First-principles data

formula  symmetry  case  theory  average volume per atom [A^3/atom]
orthorhombic Bi2O7Sr2  Imma  -0.5% (010) biaxial strain  r2SCAN meta-GGA  15